| crystal | case | functional | remark | E_VBM − E_F (pristine host, rigid bands, equal hole concentration) [eV] | g(E_F) of the undoped host in the rigid-band model at equal hole concentration [per eV per cm³] |
|---|---|---|---|---|---|
| 2H-WS2:As (P63/mmc, 6.25% S-site substitution, [As] = 2.3×10²¹ cm⁻³) | bulk layered material, ordered neutral dopants, lattice constants fixed at pristine r2SCAN+rVV10 values, SOC neglected | r2SCAN on r2SCAN+rVV10 geometries | not checked against measurements | 0.729 | 9.6e+21 |